Fe2BaH6 in P6/mmm | HSE06 | computed band gap: 0.00 eV
SnGe2Si5 in I-42m | B3LYP | computed band gap: 1.67 eV